Simulation summary

lead zirconate titanate 50/50 (space group Pmm2, no. 25), -1.5% uniaxial strain along [100] by PBEsol -> E_strain 1.433 meV/atom, uniaxial normal stress (compression negative) -2.190 GPa
Pt3 Se10 Ti2 (space group P-3m1, no. 164), +2.4% biaxial strain in the (0001) plane, other dimensions held by PBE+D3(BJ) -> E_strain 13.24 meV/atom, average in-plane normal stress (+ tensile, − compressive) 4.181 GPa
Ge2 Pb1 Si1 (space group P-4m2, no. 115), -0.5% uniaxial strain along [110] by PBEsol -> E_strain 0.110 meV/atom, uniaxial normal stress (compression negative) -0.276 GPa
Ge4S2SeTe (space group Cm), -1.5% uniaxial strain along [001] by PET-OMAD-S (machine-learned potential) -> E_strain 0.895 meV/atom, uniaxial normal stress (compression negative) -0.788 GPa
tetragonal perovskite lead titanium oxide, +4.5% uniaxial strain along [110] by LDA -> E_strain 16.88 meV/atom, uniaxial normal stress (compression negative) 10.13 GPa
BaSrZr2O6 (space group Pmm2), -3% uniaxial strain along [100] by PET-OMat-S (machine-learned potential) -> E_strain 10.54 meV/atom, uniaxial normal stress (compression negative) -7.032 GPa
B2 nickel monoaluminide (space group Pm-3m, no. 221), +2% uniaxial strain along [110], other dimensions held by EAM (force field) -> E_strain 3.863 meV/atom, uniaxial normal stress (compression negative) 5.315 GPa
Ga2Al3As5 (space group I-4m2), +1.6% biaxial strain in the (001) plane, other dimensions held by GFN1-xTB (tight binding) -> E_strain 4.734 meV/atom, average in-plane normal stress (+ tensile, − compressive) 2.007 GPa
ordered In₀.₅Ga₀.₅N (space group R3m, no. 160), -1% uniaxial strain along [0001] by PBEsol -> E_strain 1.203 meV/atom, uniaxial normal stress (compression negative) -2.756 GPa
Mo1 O6 Re1 (space group P4/mmm, no. 123), -2% biaxial strain in the (001) plane by CHGNet 0.3.0 (machine-learned potential) -> E_strain 19.01 meV/atom, average in-plane normal stress (+ tensile, − compressive) -11.80 GPa
wurtzite magnesium sulphide (space group P6₃mc, no. 186), +0.8% biaxial strain in the (0001) plane by PET-OMat-S (machine-learned potential) -> E_strain 0.767 meV/atom, average in-plane normal stress (+ tensile, − compressive) 0.696 GPa
Ba1 O9 Sn3 Sr2 (space group P4/mmm, no. 123), +0.8% uniaxial strain along [110] by PBEsol -> E_strain 0.556 meV/atom, uniaxial normal stress (compression negative) 1.820 GPa
GeSi3 (space group P3m1), -3% biaxial strain in the (0001) plane by CHGNet 0.3.0 (machine-learned potential) -> E_strain 14.84 meV/atom, average in-plane normal stress (+ tensile, − compressive) -3.456 GPa
SnPtS4 (space group C2/m), +2% biaxial strain in the (100) plane by MACE-MPA-0+D3(BJ) (machine-learned potential) -> E_strain 8.593 meV/atom, average in-plane normal stress (+ tensile, − compressive) 3.348 GPa
WMo3S8 (space group Pmm2), -1% biaxial strain in the (010) plane by rev-vdW-DF2 -> E_strain 3.195 meV/atom, average in-plane normal stress (+ tensile, − compressive) -2.871 GPa
Ba1 Ca1 O6 Ti2 (space group Pmm2, no. 25), +4.5% uniaxial strain along [010], other dimensions held by MACE-MPA-0 (machine-learned potential) (remark: doubtful: it relaxed to a cell whose proportions differ from the given one's by over 8%) -> E_strain 17.19 meV/atom, uniaxial normal stress (compression negative) 8.703 GPa
Mn3FeNi12 (space group P4/mmm), +4.5% biaxial strain in the (001) plane by SevenNet-l3i5 (machine-learned potential) -> E_strain 22.39 meV/atom, average in-plane normal stress (+ tensile, − compressive) 6.424 GPa
tetragonal tungsten silicide (space group I4/mmm, no. 139), -0.75% uniaxial strain along [100] by PET-OMAD-S (machine-learned potential) -> E_strain 0.799 meV/atom, uniaxial normal stress (compression negative) -2.578 GPa
ordered W₀.₅Mo₀.₅O₃ (space group P4mm, no. 99), +2% biaxial strain in the (001) plane, other dimensions held by PBEsol -> E_strain 16.48 meV/atom, average in-plane normal stress (+ tensile, − compressive) 9.563 GPa
zinc(II) selenide, -2.25% biaxial strain in the (110) plane by PBE -> E_strain 8.443 meV/atom, average in-plane normal stress (+ tensile, − compressive) -2.565 GPa
ordered Hg₀.₅Zn₀.₅Se (space group P3m1, no. 156), -1.2% uniaxial strain along [1-100] by Stillinger-Weber (force field) -> E_strain 0.821 meV/atom, uniaxial normal stress (compression negative) -0.852 GPa
Bi1 Li4 O12 Ta1 V2 (space group R3, no. 146), +2.4% biaxial strain in the (0001) plane by r2SCANh (remark: doubtful: it includes the strain energy of another functional's geometry) -> E_strain 9.743 meV/atom
ordered W₀.₂₅Mo₀.₇₅Ru₃ (space group Pmm2, no. 25), -3% uniaxial strain along [001] by PBEsol (remark: doubtful) -> E_strain 18.08 meV/atom
molybdenum(IV) sulfide, two-dimensional crystal, +0.8% biaxial strain in its plane by PBE -> E_strain 1.983 meV/atom, average in-plane stress (tensile positive) 1.329 N/m
antimony(III) sulfide (space group C2/m, no. 12), +1.5% biaxial strain in the (001) plane by MACE-MPA-0+D3(BJ) (machine-learned potential) -> E_strain 1.737 meV/atom, average in-plane normal stress (+ tensile, − compressive) 0.743 GPa
trigonal trimagnesium diantimonide, -3% biaxial strain in the (10-10) plane by PBEsol -> E_strain 11.02 meV/atom, average in-plane normal stress (+ tensile, − compressive) -2.337 GPa
carborundum (space group P6₃mc, no. 186), +0.8% biaxial strain in the (0001) plane by PBE -> E_strain 2.340 meV/atom, average in-plane normal stress (+ tensile, − compressive) 4.482 GPa
Ruddlesden-Popper Ba2SnO4 (space group I4/mmm), +3% biaxial strain in the (001) plane by PET-OMat-S (machine-learned potential) -> E_strain 15.16 meV/atom, average in-plane normal stress (+ tensile, − compressive) 4.449 GPa
Hf1 O5 W1 (space group Pmn2₁, no. 31), +1% biaxial strain in the (010) plane by PET-MAD-S 1.6 (machine-learned potential) -> E_strain 2.996 meV/atom, average in-plane normal stress (+ tensile, − compressive) 3.246 GPa
Ga1 In3 S1 Se3 (space group P3m1, no. 156), +1.5% biaxial strain in the (0001) plane by PBE+D3(BJ) -> E_strain 3.148 meV/atom, average in-plane normal stress (+ tensile, − compressive) 1.216 GPa
ordered CoGe₀.₄Si₀.₆ (space group C2/m, no. 12), -0.75% biaxial strain in the (001) plane by MACE-MPA-0 (machine-learned potential) -> E_strain 0.842 meV/atom, average in-plane normal stress (+ tensile, − compressive) -1.668 GPa
As1 Cl1 O4 Y4 (space group P2/m, no. 10), -1% uniaxial strain along [010] by MACE-MPA-0+D3(BJ) (machine-learned potential) -> E_strain 0.617 meV/atom, uniaxial normal stress (compression negative) -1.166 GPa